## monoclinic GeSiO4 (C2/c, no. 15)
HSE results
calculated bandgap energy: 6.18 eV

## clinopyroxene MgGeO3(010) surface (C2/c, no. 15)
r²SCAN results
surface energy: 1.04 J/m²

## Tb6Zr6N11 (Cm)
r²SCAN results
bulk modulus B: 195 GPa

## rhombohedral zinc molybdenum nitride ZnMoN2 (R3m, no. 160)
r²SCAN results
volume per atom: 9.8 Å3/atom

## Cs2Li6Sb2Te (R-3m)
r2SCAN+rVV10 results
bulk modulus B: 14 GPa

## tetragonal cesium scandium telluride CsScTe2 (I4/mcm, no. 140)
an optimally tuned hybrid with spin-orbit coupling results
calculated bandgap energy: 3.08 eV

## tetragonal ZnB2O4 (I-4, no. 82)
HSE results
net magnetization: 0.00 μB per atom

## tetragonal KCa2Y2Os6Si6(001) surface (I4/mmm, no. 139)
r²SCAN results
vacuum work function: 2.09 eV

## Al4SiC4 (I-42m), (112) surface
r²SCAN results
remark: may be polar
surface energy: 1.87 J/m²

## orthorhombic copper osmium oxide CuOsO4 (Cmmm, no. 65)
r²SCAN results
ρ_calc: 8.48 g cm⁻³
decomposition energy (negative if stable): -2 meV atom⁻¹
E_coh per atom: 4.88 eV/atom

## Sr2WO4(O2) (P21/c)
HSE results
net magnetization: 0.00 μB per atom

## orthorhombic Th4Ge3Bi (Cmcm, no. 63)
r2SCAN+rVV10 results
enthalpy of formation: -0.78 eV/atom

## Li2MgSiTe2Se2 (Pc)
derived from HSE06, and from the study of doping limits (r2SCAN, against HSE06's band edges) results
Fermi energy range ΔE_F between the two doping limits: 0.73 eV

## tetragonal Fe6CoAl intermetallic (P4/mmm, no. 123)
r²SCAN results
modulus of rigidity (G): 91 GPa
Young's modulus: 232 GPa

## tetragonal magnesium copper boride Mg3Cu5B2 (P4/mbm, no. 127)
a learned potential, on a structure that the potential relaxed and DFT didn't results
volume after relaxation with a machine-learning interatomic potential instead of DFT: 12.36 Å3/atom
MLFF formation energy E_form of the MLFF-optimised structure without DFT re-optimisation: 0.078 eV/atom
MLIP energy above competing phases (MLIP-relaxed structure, no DFT relaxation): 197 meV atom⁻¹

## tetragonal Na8GdGa4AlGe6O24(BH4)2 (P-4, no. 81)
r²SCAN results
remark: the magnetic order is undecided
net magnetization: 0.13 μB per atom

## tetragonal NbSiO4(110) surface (I41/amd, no. 141)
r²SCAN results
surface energy: 1.12 J/m²

## Ba2Th3As3S2 (I4/mmm)
r2SCAN+rVV10 results
bulk modulus B: 76 GPa

## monoclinic Ba2HgTeO6 (C2/m, no. 12)
r²SCAN results
volume per atom: 15.4 Å3/atom

## YB3C3 (Cmme)
r²SCAN results
enthalpy of formation: -0.32 eV/atom

## AgZn2GaO4 (I-42m)
r²SCAN results
net magnetization: 0.00 μB per atom

## orthorhombic Co2(SeO3)F2 (Pnma, no. 62)
r2SCAN+U results
modulus of rigidity (G): 43 GPa
Young's modulus: 109 GPa

## orthorhombic zinc gallium sulfide ZnGa2S4 (Pnma, no. 62)
HSE06+D3 results
enthalpy of formation: -0.82 eV/atom

## tetragonal lithium palladium hydride Li5Pd3H5 (P4/mmm, no. 123)
r²SCAN results
volume per atom: 9.9 Å3/atom

## hexagonal BaRu2Al9 intermetallic (P6/mmm, no. 191), (11-20) face
r²SCAN results
surface energy: 1.29 J/m²

## tetragonal ruthenium tantalum oxide Ru4Ta3O14 (P42/mnm, no. 136)
r²SCAN results
enthalpy of formation: -2.06 eV/atom

## Ca4Tc5O20 (I41/a)
r²SCAN results
enthalpy of formation: -2.08 eV/atom

## cubic Sc3Co7Ni5 intermetallic (Fm-3m, no. 225)
r²SCAN results
calculated bandgap energy: 0.00 eV

## monoclinic hafnium titanium nitride HfTi2N3 (C2/m, no. 12)
r²SCAN results
H adsorption energy (r2SCAN): -0.43 eV

## orthorhombic Co6GeB2 (Immm, no. 71)
r²SCAN results
maximum local magnetic moment: 1.36 μB
net magnetization: 0.98 T
unsigned degree of spin polarisation at E_F: 41 %
lowest energy among non-FM spin configurations, referenced to FM: 14 meV per magnetic atom

## rhombohedral NaSr3SbO6 (R-3c, no. 167), metal: Na
r²SCAN results
reductive stability limit versus sodium metal: 0.66 V
first-step Na uptake capacity: 106 mAh/g
oxidative stability limit versus sodium: 3.18 V
specific capacity for sodium removal in the first oxidation step: 53 mAh/g

## cubic NaTaO3 (Pm-3m, no. 221)
r²SCAN results
bulk modulus B: 213 GPa